Simulation summary

With GGA-PBEsol, we obtain for Sn2CdMgP4 (I-4) (temperature: 300) a c-axis lattice thermal conductivity at 300 K (BTE, PBEsol) of 12.71 W m-1 K-1.
With GGA-PBEsol, we obtain for ZnMgO2 (P3m1) (temperature: 300) a c-axis lattice thermal conductivity at 300 K (BTE, PBEsol) of 32.31 W m-1 K-1.
With GGA-PBEsol, we obtain for Th3CeO8 (R-3m) (temperature: 300, grain: 20) a c-axis lattice thermal conductivity at 300 K (BTE, PBEsol) of 10.21 W m-1 K-1.
With GGA-PBEsol, we obtain for ScNaGe2O6 (C2/c) (temperature: 300) a c-axis lattice thermal conductivity at 300 K (BTE, PBEsol) of 3.13 W m-1 K-1.
Calculations on MgAg2SiTe4 (I-4) (temperature: 300) with GGA-PBEsol yield a c-axis lattice thermal conductivity at 300 K (BTE, PBEsol) of 0.98 W m-1 K-1.
Calculations on SnCa3N3 (R-3) (temperature: 300) with GGA-PBEsol yield a c-axis lattice thermal conductivity at 300 K (BTE, PBEsol) of 3.34 W m-1 K-1.
With GGA-PBEsol, we obtain for MgB4 (Pnma) (temperature: 300) a c-axis lattice thermal conductivity at 300 K (BTE, PBEsol) of 13.08 W m-1 K-1.
With GGA-PBEsol, we obtain for wurtzite CdS (P63mc) (temperature: 300) a c-axis lattice thermal conductivity at 300 K (BTE, PBEsol) of 13.43 W m-1 K-1. Experiment gives it a thermal conductivity of 0.2 W/(cm K) (wurtzite, along c).
With GGA-PBEsol, we obtain for Sc2GeTe4 (C2/m) (temperature: 300) a c-axis lattice thermal conductivity at 300 K (BTE, PBEsol) of 1.38 W m-1 K-1.
With GGA-PBEsol, we obtain for Al3AgAs2Te2 (P-4m2) (temperature: 300) a c-axis lattice thermal conductivity at 300 K (BTE, PBEsol) of 1.41 W m-1 K-1.
Calculations on Hf4CaN6 (Cmcm) (temperature: 300, grain: 20) with GGA-PBEsol yield a c-axis lattice thermal conductivity at 300 K (BTE, PBEsol) of 6.64 W m-1 K-1.
With GGA-PBEsol, we obtain for Cd4ZnTe5 (R3m) (temperature: 300) a c-axis lattice thermal conductivity at 300 K (BTE, PBEsol) of 3.69 W m-1 K-1.
With GGA-PBEsol, we obtain for Zn2Hg2TeS3 (C2) (temperature: 300) a c-axis lattice thermal conductivity at 300 K (BTE, PBEsol) of 1.17 W m-1 K-1.
Calculations on ZrPtSn (F-43m) (temperature: 300) with GGA-PBEsol yield a c-axis lattice thermal conductivity at 300 K (BTE, PBEsol) of 16.88 W m-1 K-1.
Calculations on Zr3GeO8 (I-42m) (temperature: 300) with GGA-PBEsol yield a c-axis lattice thermal conductivity at 300 K (BTE, PBEsol) of 3.72 W m-1 K-1.
With GGA-PBEsol, we obtain for InNa3O3 (P-1) (temperature: 300) a c-axis lattice thermal conductivity at 300 K (BTE, PBEsol) of 2.04 W m-1 K-1.
With GGA-PBEsol, we obtain for ZrSiO3 (R-3) (temperature: 300) a c-axis lattice thermal conductivity at 300 K (BTE, PBEsol) of 7.17 W m-1 K-1.
Calculations on AgGaSeS (Cc) (temperature: 300) with GGA-PBEsol yield a c-axis lattice thermal conductivity at 300 K (BTE, PBEsol) of 1.00 W m-1 K-1.
With GGA-PBEsol, we obtain for β-Sr2SiO4 (P21/c) (temperature: 300) a c-axis lattice thermal conductivity at 300 K (BTE, PBEsol) of 1.49 W m-1 K-1.
Calculations on Cd2HgCaSe4 (I-42m) (temperature: 300) with GGA-PBEsol yield a c-axis lattice thermal conductivity at 300 K (BTE, PBEsol) of 0.75 W m-1 K-1.
With GGA-PBEsol, we obtain for ZnAl2Se2S2 (C2) (temperature: 300) a c-axis lattice thermal conductivity at 300 K (BTE, PBEsol) of 8.82 W m-1 K-1.
Calculations on kyanite (Al2SiO5) (P-1) (temperature: 300, grain: 20) with GGA-PBEsol yield a c-axis lattice thermal conductivity at 300 K (BTE, PBEsol) of 22.65 W m-1 K-1. Measurements on Al2SiO5 (P-1) find a thermal conductivity of 14.18 W/(m K) (kyanite, 295 K).
With GGA-PBEsol, we obtain for Rh2CaO4 (Pnma) (temperature: 300, grain: 20) a c-axis lattice thermal conductivity at 300 K (BTE, PBEsol) of 7.07 W m-1 K-1.
Calculations on Mg2SeS (P-4m2) (temperature: 300) with GGA-PBEsol yield a c-axis lattice thermal conductivity at 300 K (BTE, PBEsol) of 12.68 W m-1 K-1.